Simulation summary

r2SCAN meta-GGA gives GdIn<sub>3</sub> (#221) a magnetic moment of 0.00 μB/atom.

r2SCAN meta-GGA predicts that ScInS<sub>3</sub> (#12) has a magnetic moment of 0.00 μB/atom.

r2SCAN meta-GGA gives Ce<sub>6</sub>GdTh (#107) a magnetic moment of 0.93 μB/atom.

r2SCAN meta-GGA gives NaC<sub>4</sub>N<sub>3</sub> (#2) a magnetic moment of 0.00 μB/atom.

r2SCAN+rVV10 gives RbAg (#225) a magnetic moment of 0.00 μB/atom.

r2SCAN meta-GGA gives LiBaAgS2 (P42/mmc) a magnetic moment of 0.00 μB/atom.

r2SCAN+D4 gives (C<sub>4</sub>H<sub>4</sub>N<sub>2</sub>)(CNBr)<sub>2</sub> (#12) a magnetic moment of 0.00 μB/atom.

DFT (PBE) predicts that LiAu<sub>3</sub>Sn<sub>4</sub> (#186) has a magnetic moment of 0.00 μB/atom.